- alpha-Al2O3 [R-3c], interstitial Ir, charge +1: r2SCAN Bader charge of O (mean over 2 atoms 2.0 Å from the defect's centre) -1.48 e, Bader charge of O (mean over 2 atoms 2.1 Å from the defect's centre) -1.54 e, Bader charge of Al (one atom 2.2 Å from the defect's centre) 2.43 e, Bader charge of O (one atom 2.3 Å from the defect's centre) -1.61 e, Bader charge of Al (one atom 2.4 Å from the defect's centre) 2.49 e, Bader charge of O (one atom 2.5 Å from the defect's centre) -1.67 e
- monoclinic HfO2 [P21/c], Sc on Hf's site next to Sc on Hf's site, charge 0: r2SCAN Bader charge of O (one atom 3.0 Å from the defect's centre, the higher in value of 2 sorts there) -1.30 e, Bader charge of O (one atom 3.1 Å from the defect's centre) -0.74 e, Bader charge of O (one atom 3.2 Å from the defect's centre) -1.30 e, Bader charge of Hf (one atom 3.4 Å from the defect's centre) 2.64 e, Bader charge of O (one atom 3.8 Å from the defect's centre) -1.34 e, Bader charge of O (one atom 3.9 Å from the defect's centre) -1.35 e